Computed values

Crystal  Case  Theory  Remark  Reaction barrier [eV]  Backward activation energy from the adsorbed product complex [eV]  Overall barrier for reaction and desorption, taken as the largest uphill energy difference from any earlier to any later state [eV]
hydroxylated α-cristobalite SiO₂(101) (single silanols, 4.9 OH/nm²)  reaction O-H* + O-Mg(C5H5)* → (O)2Mg* + CpH (later ligand exchange; following O-H* + MgCp2 → O-Mg(C5H5)* + CpH; the grafted Mg is bonded to one O and one OH of the surface), calculated in a cell of 1.63 square nanometers  r²SCAN+rVV10  this method missed its lab check on barriers; a lower path may exist; may be largely strain  0.29  0.40  0.94